{"formula": "N on O's site near the interface of amorphous HfO2 on amorphous In3GaZn2O8", "case": "0.5 Å into the amorphous HfO2 from interface 1, at a site bonded to 2 Hf + 1 In + 1 Zn", "xc": "r2SCAN", "remark": "one site in one model; includes a wider rearrangement of the stack; not converged with the cell's size; the same calculation in HSE06 missed its lab check", "transition level above valence band of amorphous In3GaZn2O8 (+5/+4) [eV]": 0.31, "transition level above valence band of amorphous In3GaZn2O8 (+4/-1) [eV]": 0.42}